First-principles data

At the SevenNet-l3i5 (machine-learned potential) level, Cr4IrCoSi2 (space group No. 115) shows an atomic volume of 12 Å³/atom.